compound, case, functional, remark, average bond length d_avg in cation layer 1 counted from the face on the positive side of the polarization [Å], average bond length d_avg in cation layer 2 counted from the face on the positive side of the polarization [Å], average bond length d_avg in cation layer 3 counted from the face on the positive side of the polarization [Å], average bond length d_avg in cation layer 4 counted from the face on the positive side of the polarization [Å], average bond length d_avg in cation layer 5 counted from the face on the positive side of the polarization [Å], average bond length d_avg in cation layer 6 counted from the face on the positive side of the polarization [Å]
"freestanding HfO2 membrane with (001) faces and 6 cation layers, derived from the polar oIII polymorph (Pca2_1)", "polar direction c, strained -3% along both in-plane directions, compensating ions added per 25 Å² cell: 1 OH⁻ on the positive side, 1 H⁺ on the negative side", r2SCAN+rVV10, not checked against measurements, 2.066, 2.107, 2.106, 2.106, 2.105, 2.075